{"formula": "Al8AsP3Sb4", "sg": "R-3m", "xc": "DFT-PBEsol", "volume per atom [Å³ per atom]": 19.6}
{"formula": "Hg5S3Se2", "sg": "C2", "case": "(100) face, 9.5 Å thick film", "xc": "DFT-PBEsol", "IP [eV]": 5.67}
{"formula": "LaZnAl", "sg": "Pnma", "case": "(010) face, 9.3 Å thick film", "xc": "DFT-r2SCAN", "mean distance to the closest neighbouring atom [Å]": 2.808, "film thickness t from the outermost nuclear positions [Å]": 7.048, "minimum nearest-neighbour distance [Å]": 2.646}
{"formula": "HfPd4Zn5", "sg": "P4/mmm", "case": "(110) face, 8.7 Å thick film", "xc": "DFT-r2SCAN", "electronic DOS in a window of about ±0.2 eV centered on the Fermi energy [states/eV per atom]": 0.485}
{"formula": "NiAl2O4", "sg": "I4_1/amd", "case": "Rh dopant on a Ni site, 1 of 4 replaced", "xc": "BEEF-vdW", "remark": "doubtful: it includes the strain energy of another functional's geometry", "substitutional energy [eV]": 2.14}
{"formula": "InGa5Te3Se3", "case": "isolated sheet", "xc": "r²SCAN+D3(BJ)-ATM", "remark": "doubtful", "EA [eV]": 3.47}
{"formula": "4H-Ge", "sg": "P6_3/mmc", "case": "(10-11) face, d_slab = 4.2 Å, hydrogen termination", "xc": "DFT-PBEsol", "calculated E_g [eV]": 1.69}
{"formula": "Sc4CS3", "sg": "I4/mmm", "xc": "DFT (LDA)", "volume per atom [Å³ per atom]": 15.5}
{"formula": "Mg2Ga", "sg": "R32", "case": "(10-10) face, 9.2 Å thick film", "xc": "AM05", "workfunction [eV]": 3.03}
{"formula": "Ba2SnGe", "sg": "P21/m", "case": "neutral Ge vacancy, 32-atom cell", "xc": "BEEF-vdW", "electronic DOS in a window of about ±0.4 eV centered on the Fermi energy [states/eV per atom]": 0.536}
{"formula": "Hf3Ti2S10", "sg": "C2/m", "xc": "PET-MAD-S 1.6+D3(BJ) (machine-learned potential)", "Hill-averaged shear modulus G_H [GPa]": 24.43, "Young's modulus (Voigt–Reuss–Hill average) [GPa]": 60.54, "polycrystalline Poisson's ratio ν (Hill average)": 0.239}
{"formula": "Ta3W2N5", "sg": "P-6m2", "case": "neutral vacant N site (site 2 of 3), 40-atom supercell, elemental reference states", "xc": "DFT-HSE06", "remark": "doubtful: it includes the strain energy of another functional's geometry", "formation energy E_f [eV]": 1.38}
{"formula": "MgPt4PdSb", "sg": "P4/mmm", "case": "neutral Pt vacancy, 28-atom cell", "xc": "sX-LDA", "electronic DOS in a window of about ±0.4 eV centered on the Fermi energy [states/eV per atom]": 0.269}
{"formula": "BaSr2Fe2PbO9", "sg": "P-3m1", "xc": "TM", "electronic DOS in a window of about ±0.4 eV centered on the Fermi energy [states/eV per atom]": 0.215, "spin polarization P close to the Fermi level [%]": -14.15, "largest single-site spin moment (m_max) [Bohr magnetons]": 3.231}
{"formula": "Ni2CuAl4", "sg": "Amm2", "case": "(010) surface, 4.1 Å film", "xc": "DFT-r2SCAN", "mean distance to the closest neighbouring atom [Å]": 2.476, "film thickness t from the outermost nuclear positions [Å]": 2.870, "minimum nearest-neighbour distance [Å]": 2.390}
{"formula": "Ir4Co5", "sg": "I4/mmm", "xc": "DFT (LDA)", "magnetic moment per atom [μB/atom]": 0.32}